[LAK + Boltzmann transport with a constant relaxation time] cubic AlRhLi2 in F-43m, after r2SCAN structural relaxation (remark: the same calculation in r2SCAN missed its lab check on Hall coefficients for a constant mean free path; the mean Hall coefficient's sign depends on the scattering that is assumed): initial slope dρ_H/dB of the ordinary Hall resistivity at 295 K (negative if electron-like) = 0.028 ×10⁻¹⁰ m³/C
[HSE06 on r²SCAN geometries] non-crystalline In–Ga–Zn oxide with [In]:[Ga]:[Zn] = 2:1:3, Zn atom (bonded to 4 O at 1.94 to 2.00 Å), no defects, quench #1 (remark: such values missed their lab check; a learned potential made the glass): electric quadrupole interaction constant C_Q(⁶⁷Zn) = 21.2 MHz
[r²SCAN-D4//ωB97X-D3(BJ)] electron-induced dipolar dissociation of gaseous AlCl3(CO) into Cl⁻ and AlCl2(CO)⁺ (remark: not checked against measurements): Eth (thermochemical, 0 K) = 8.56 eV
[r²SCAN + dilute-defect thermodynamics] OsAl in Pm-3m, Os vacancy (remark: not checked against measurements): effective defect formation energy in the stoichiometric compound at low temperature = 1.50 eV